First-principles data

Formula  Space group  System  Method  Result
NaUO<sub>4</sub>  #166  -  r2SCAN  density of states within about 0.4 eV of the Fermi level 0.384 states/eV per atom
BeZn<sub>5</sub>S<sub>3</sub>Se<sub>3</sub>  #8  S-site As (site 2 of 3), 1 in 9  r2SCAN  lattice constant a 16.71 Å; lattice constant b 3.868 Å; lattice constant c 7.747 Å; mean distance from the doped site to its 4 nearest neighbours 2.382 Å; change in volume per atom 0.879 %